formula & case & method & remark & initial-state contribution to the O 1s binding energy shift from the average over O atoms in the defect-free film [eV] & initial-state chemical shift of the O 1s XPS binding energy from the same atom's defect-free value [eV] \\
\hline
amorphous InGaZnO$_{4}$ with a low mass density of 5.53 g cm⁻³ & O atom (bonded to 1 In and 2 Ga; 3.79 Å from the defect) at an O vacancy holding two H (charge +2; as one H on metal and a hydroxyl; the missing O was bonded to 1 Ga and 2 Zn; nearest metals Ga at 2.1 Å, Zn at 2.2 Å, Zn at 2.5 Å, Zn at 3.3 Å and Ga at 3.9 Å) & DFT (r2SCAN) & not checked against measurements; a learned potential made the glass; without the cell's charged background, about 0.2 eV higher per unit of positive charge; with the core hole its sign may differ & 0.50 & 0.26 \\
non-crystalline Ga-Zn oxide of metal composition Ga:Zn = 2:1 & O atom (bonded to 3 Ga; 2.74 Å from the defect) at an O vacancy (charge 0; the missing O was bonded to 2 Ga and 1 Zn; nearest metals Ga at 1.5 Å, Ga at 1.7 Å, Zn at 2.2 Å, Ga at 3.2 Å and Ga at 3.3 Å) & DFT (r2SCAN) & not checked against measurements; a learned potential made the glass; with the core hole its sign may differ & -0.01 & -0.08 \\
amorphous In-Ga-Zn oxide (In:Ga:Zn = 1:2:1) & O atom (bonded to 3 Ga; 2.72 Å from the defect) at interstitial H (charge -1; as H on metal; nearest metals Ga at 1.6 Å, Ga at 2.4 Å, Ga at 2.7 Å, Ga at 2.8 Å and Zn at 3.4 Å) & DFT (r2SCAN) & not checked against measurements; a learned potential made the glass; usually not the lowest form at this charge; without the cell's charged background, about 0.2 eV higher per unit of positive charge; with the core hole its sign may differ & 0.60 & -0.06 \\
non-crystalline In-Zn oxide of metal composition In:Zn = 2:1 & O atom (bonded to 4 In; 4.00 Å from the defect) at an O vacancy holding two H (charge 0; as two H on metals; the missing O was bonded to 4 In; nearest metals In at 2.1 Å, In at 2.2 Å, In at 2.7 Å, In at 3.0 Å and In at 3.5 Å) & DFT (r2SCAN) & not checked against measurements; a learned potential made the glass; the structure isn't a minimum in HSE06; with the core hole its sign may differ & 0.28 & -0.10 \\
amorphous Ga2O3 & O atom (bonded to 3 Ga; 2.66 Å from the defect) (the higher in shift of 2 such) at an O vacancy holding one H (charge +1; as H on metal; the missing O was bonded to 3 Ga; nearest metals Ga at 1.7 Å, Ga at 1.9 Å, Ga at 2.5 Å, Ga at 3.1 Å and Ga at 3.5 Å) & DFT (r2SCAN) & not checked against measurements; a learned potential made the glass; without the cell's charged background, about 0.2 eV higher per unit of positive charge; with the core hole its sign may differ & 0.32 & 0.10 \\
amorphous indium gallium zinc oxide with an atomic ratio of In:Ga:Zn = 3:1:2 & O atom (bonded to 4 In; 3.05 Å from the defect) at interstitial H (charge -1; as a hydroxyl; nearest metals In at 2.3 Å, In at 2.4 Å, In at 2.4 Å, In at 2.8 Å and In at 2.9 Å) & DFT (r2SCAN) & not checked against measurements; a learned potential made the glass; it may ionize in a larger cell; metals trap two of the electrons, and in HSE06 such forms are almost never as stable as charge +1; without the cell's charged background, about 0.2 eV higher per unit of positive charge; with the core hole its sign may differ & 0.44 & 0.08 \\
amorphous indium gallium zinc oxide with an atomic ratio of In:Ga:Zn = 5:1:6 & O atom (bonded to 1 In and 3 Zn; 2.99 Å from the defect) at an O vacancy (charge 0; the missing O was bonded to 2 In and 2 Zn; nearest metals Zn at 2.1 Å, In at 2.3 Å, Zn at 2.3 Å, In at 2.5 Å and Zn at 2.9 Å) & DFT (r2SCAN) & not checked against measurements; a learned potential made the glass; it may ionize in a larger cell; with the core hole its sign may differ & 0.40 & -0.01 \\
non-crystalline In-Zn oxide of metal composition In:Zn = 1:3 & O atom (bonded to 4 Zn; 3.12 Å from the defect) at an O vacancy holding one H (charge -1; as H on metal; the missing O was bonded to 1 In and 3 Zn; nearest metals Zn at 1.5 Å, Zn at 1.8 Å, In at 2.0 Å, Zn at 2.5 Å and Zn at 3.1 Å) & DFT (r2SCAN) & not checked against measurements; a learned potential made the glass; it may ionize in a larger cell; metals trap two of the electrons, and in HSE06 such forms are almost never as stable as charge +1; without the cell's charged background, about 0.2 eV higher per unit of positive charge; with the core hole its sign may differ & 0.18 & 0.04 \\
amorphous In-Ga-Zn oxide (In:Ga:Zn = 4:2:3) & O atom (bonded to 4 In; 2.63 Å from the defect) at an O vacancy (charge 0; the missing O was bonded to 3 In and 1 Zn; nearest metals In at 1.7 Å, In at 2.1 Å, Zn at 2.4 Å, In at 2.7 Å and Zn at 3.1 Å) & DFT (r2SCAN) & not checked against measurements; a learned potential made the glass; it may ionize in a larger cell; with the core hole its sign may differ & 0.03 & 0.20 \\
amorphous indium gallium zinc oxide with an atomic ratio of In:Ga:Zn = 5:1:3 & O atom (bonded to 1 In and 3 Zn; 3.04 Å from the defect) at an O vacancy (charge 0; the missing O was bonded to 2 In, 1 Ga and 1 Zn; nearest metals Ga at 1.8 Å, In at 2.1 Å, In at 2.1 Å, Zn at 2.5 Å and Ga at 3.5 Å) & DFT (r2SCAN) & not checked against measurements; a learned potential made the glass; with the core hole its sign may differ & -0.04 & 0.23 \\
non-crystalline In-Ga oxide of metal composition In:Ga = 1:5 & O atom (neighbours Ga at 1.84 Å (which has 5 O), Ga at 1.88 Å (5 O), Ga at 1.95 Å (4 O); 2.47 Å from the defect) at an O vacancy holding one H (charge -1; as H on metal; the missing O was bonded to 3 Ga; nearest metals Ga at 2.1 Å, Ga at 2.2 Å, Ga at 2.3 Å, Ga at 3.1 Å and Ga at 3.7 Å) & DFT (r2SCAN) & not checked against measurements; a learned potential made the glass; metals trap two of the electrons, and in HSE06 such forms are almost never as stable as charge +1; includes a lasting rearrangement of the glass; without the cell's charged background, about 0.2 eV higher per unit of positive charge; with the core hole its sign may differ & -0.07 & -0.65 \\
amorphous indium gallium zinc oxide with an atomic ratio of In:Ga:Zn = 1:1:2 & O atom (bonded to 2 In and 3 Zn; to 2 In and 2 Zn without the defect; 3.77 Å from the defect) at interstitial H (charge -1; as H on metal; nearest metals Zn at 1.5 Å, In at 2.0 Å, In at 3.3 Å, Zn at 3.6 Å and In at 3.7 Å) & DFT (r2SCAN) & not checked against measurements; a learned potential made the glass; usually not the lowest form at this charge; includes a lasting rearrangement of the glass; without the cell's charged background, about 0.2 eV higher per unit of positive charge; with the core hole its sign may differ & 0.13 & 0.11 \\